First-principles data

cubic copper (Fm3̄m, No. 225), foreign Pd atom on the (100) crystal face, surface: vicinal (9 1̄ 1), unreconstructed, step direction: [011], terrace width: 11.4 Å, line density: 1 Pd per 7.6 Å of step, site: step edge, substituting Cu; PBEsol (remark: converged only to about 0.04 eV); work function change relative to the clean surface 0.08 eV
cubic iridium (Fm3̄m, No. 225), foreign Mo atom on the (111) crystal face, vicinal (332) face without reconstruction, 12.5 Å terraces separated by close-packed B ledges (triangular microfacets), one Mo solute per 8.1 Å of ledge, replacing an outermost-layer Ir atom at the centre of the terrace; PBEsol (remark: converged only to about 0.04 eV); work function change relative to the clean surface 0.10 eV